Calculated properties

| compound | symmetry | system | functional | result |
|---|---|---|---|---|
| YFe2Al2 | I4/mmm | - | DFT-PBEsol | ΔHf -0.2 eV atom⁻¹ |
| Ti3VN4 | Cmmm, orthorhombic | - | DFT-PBEsol | ΔHf -1.8 eV atom⁻¹ |
| C6H6BFO2 | P21/c, monoclinic | biaxially strained by -1% in the (010) plane | HSE06+D3 | conduction-band effective mass 2.66 m_0 |
| Sn2ZnS3 | I4/mmm | - | r2SCAN+rVV10 | V/N 23 A^3/atom |